{"compound": "triclinic FeRh₂S₄", "space_group": "P1̄", "system": "uniaxial strain ∥ [001]: +2%", "method": "LDA", "electronic DOS in a window of about ±0.4 eV centered on the Fermi energy [states/eV per atom]": 0.580, "maximum local spin moment [Bohr magnetons]": 0.981}
{"compound": "TaW4ZrN6", "space_group": "P-6m2", "method": "r2SCAN", "volume [A^3/atom]": 11}
{"compound": "monoclinic Ag₄Au₂Mn₂Pd₃", "space_group": "C2/m", "system": "antiferromagnetic order between adjacent (001) planes", "method": "r2SCAN+rVV10", "electronic DOS in a window of about ±0.4 eV centered on the Fermi energy [states/eV per atom]": 0.351, "maximum local spin moment [Bohr magnetons]": 4.392}
{"compound": "tetragonal Ga₇Pt₂Sc", "space_group": "I4/mmm", "method": "AM05", "electronic DOS in a window of about ±0.2 eV centered on the Fermi energy [states/eV per atom]": 0.268}